First-principles data

At the r2SCAN level, rhombohedral BaSrPCl (R3m, #160) shows a calculated min. direct gap of 1.653 eV. According to HSE06+D3(BJ), triclinic C$_{52}$H$_{62}$Si$_{2}$ (P-1, #2) (at 3 GPa) has a calculated min. direct gap of 0.789 eV. According to rev-vdW-DF2, triclinic C$_{16}$H$_{4}$F$_{10}$N$_{4}$ (P-1, #2) (at 1 GPa) has a calculated min. direct gap of 2.046 eV. At the r2SCAN+D3(BJ) level, triclinic C$_{14}$H$_{12}$Cl$_{6}$Si$_{2}$ (P-1, #2) (+1.5% biaxial strain in the (001) plane, other dimensions held) shows a calculated min. direct gap of 4.489 eV.